Simulation summary

orthorhombic Y-Ni-Ga compound Y13Ni2Ga4 in Immm, spin-unpolarized; r²SCAN; mass per unit volume 4.94 g/cm^3; cohesion energy 4.20 eV per atom; total density of states (TDOS) at E_F 1.28 per eV per atom
cubic Cu3Mg4ThO12 (copper magnesium thorium oxide) in Im-3; r²SCAN; mass per unit volume 5.66 g/cm^3; energy relative to the most stable decomposition products 189 meV atom⁻¹; cohesion energy 4.79 eV per atom; total density of states (TDOS) at E_F 0.19 per eV per atom
hexagonal CuO (copper oxide) in P6222; GGA-PBE; mass per unit volume 6.50 g/cm^3; energy relative to the most stable decomposition products 101 meV atom⁻¹; cohesion energy 3.79 eV per atom; total density of states (TDOS) at E_F 0.53 per eV per atom [experimental value: CuO (C2/c): density 6.45 g/cm³ (298 K), cohesive energy 741 kJ/mol (heats of formation)]
orthorhombic AsAuTe in Pca21; optB88-vdW; mass per unit volume 8.33 g/cm^3
monoclinic AgNiCo3O8 (silver nickel cobalt oxide) in C2/m; r²SCAN+U; mass per unit volume 5.20 g/cm^3; energy relative to the most stable decomposition products 109 meV atom⁻¹
triclinic NaNi2FeO6 (sodium nickel iron oxide) in P1; r²SCAN; mass per unit volume 4.13 g/cm^3; energy relative to the most stable decomposition products 40 meV atom⁻¹; cohesion energy 4.49 eV per atom
tetragonal LiTaN2 (lithium tantalum nitride) in I41/amd; r²SCAN+rVV10; mass per unit volume 9.00 g/cm^3; energy relative to the most stable decomposition products -90 meV atom⁻¹; cohesion energy 6.21 eV per atom
orthorhombic NiTa2S5 (nickel tantalum sulfide) in Cmcm; r²SCAN+rVV10; mass per unit volume 6.12 g/cm^3; energy relative to the most stable decomposition products 1 meV atom⁻¹; cohesion energy 5.69 eV per atom
tetragonal Ba2YBiO6 (barium yttrium bismuth oxide) in I4/m; r²SCAN; mass per unit volume 7.00 g/cm^3; energy relative to the most stable decomposition products -92 meV atom⁻¹; cohesion energy 5.43 eV per atom
orthorhombic BiO3STa in Cmcm; r²SCAN; mass per unit volume 7.14 g/cm^3; energy relative to the most stable decomposition products 100 meV atom⁻¹; cohesion energy 5.62 eV per atom
alpha-BeCl2 in Ibam; r²SCAN+rVV10; mass per unit volume 2.04 g/cm^3; energy relative to the most stable decomposition products 16 meV atom⁻¹; cohesion energy 3.86 eV per atom [experimental value: density 1.9 g/cm³ (orthorhombic, 298 K); BeCl2 (phase not stated): cohesive energy 245.4 kcal/mol (298 K)]
monoclinic Fe2VO4 (iron vanadium oxide) in C2/m; r²SCAN+U; mass per unit volume 5.00 g/cm^3; energy relative to the most stable decomposition products 3 meV atom⁻¹
Li4In in C2/m; r²SCAN; mass per unit volume 2.56 g/cm^3; energy relative to the most stable decomposition products 16 meV atom⁻¹; cohesion energy 1.98 eV per atom; total density of states (TDOS) at E_F 0.35 per eV per atom
tetragonal Cu2O5S2Sc2Sr3 in I4/mmm; r²SCAN+rVV10; mass per unit volume 4.89 g/cm^3; cohesion energy 5.77 eV per atom
CrH in P63/mmc; r²SCAN; mass per unit volume 5.66 g/cm^3; cohesion energy 2.87 eV per atom; total density of states (TDOS) at E_F 0.33 per eV per atom
tetragonal AlF3 (aluminum fluoride) in I-42d; r²SCAN; mass per unit volume 3.58 g/cm^3; energy relative to the most stable decomposition products 83 meV atom⁻¹; cohesion energy 5.34 eV per atom [experimental value: AlF3 (R-3c): cohesive energy 2067.5 kJ/mol (298 K, enthalpy of atomisation at 298.15 K); AlF3 (trigonal, R-3c): density 3.1 g/cm³]
orthorhombic NiTeO3·H2O in Cmc21; r²SCAN+U; mass per unit volume 3.98 g/cm^3; energy relative to the most stable decomposition products 18 meV atom⁻¹
orthorhombic LiRe2O6 (lithium rhenium oxide) in Immm; r²SCAN; mass per unit volume 7.78 g/cm^3; cohesion energy 5.57 eV per atom; total density of states (TDOS) at E_F 0.292 per eV per atom
rhombohedral Tl2SnTe2 (thallium tin telluride) in R-3m; r²SCAN+rVV10; mass per unit volume 7.79 g/cm^3; cohesion energy 2.94 eV per atom
orthorhombic BaGeNi2P in Cmcm, spin-unpolarized; r²SCAN+rVV10; mass per unit volume 6.20 g/cm^3; cohesion energy 4.64 eV per atom; total density of states (TDOS) at E_F 0.701 per eV per atom
Fe3V3O10 in P-1; r²SCAN+U; mass per unit volume 4.93 g/cm^3; energy relative to the most stable decomposition products 39 meV atom⁻¹
monoclinic La2CoMnO6 (lanthanum cobalt manganese oxide) in C2/m; r²SCAN; mass per unit volume 6.94 g/cm^3; cohesion energy 6.11 eV per atom
monoclinic RbMn2CrO6 (rubidium manganese chromium oxide) in C2/m; r²SCAN; mass per unit volume 4.76 g/cm^3; energy relative to the most stable decomposition products -3 meV atom⁻¹; cohesion energy 4.94 eV per atom
Tl-1223 (Ba2Ca2Cu3O9Tl); r²SCAN; mass per unit volume 6.45 g/cm^3; energy relative to the most stable decomposition products 23 meV atom⁻¹; cohesion energy 4.67 eV per atom; total density of states (TDOS) at E_F 0.20 per eV per atom